{"formula": "Au-Cu-In compound Au3CuIn", "sg": "P2_1/c", "case": "(110) surface plane, 8.7 Å thin film", "xc": "LDA", "remark": "doubtful: it includes the strain energy of another functional's geometry", "surface energy [J/m2]": 1.42}
{"formula": "copper manganese gallium selenide CuMn4GaSe8", "sg": "I-4m2", "case": "neutral selenium vacancy defect (next to 1 Ga and 3 Mn), relative to the pure elements, supercell of 28 atoms", "xc": "PET-OMat-S (machine-learned potential)", "defect formation energy [eV]": 1.59}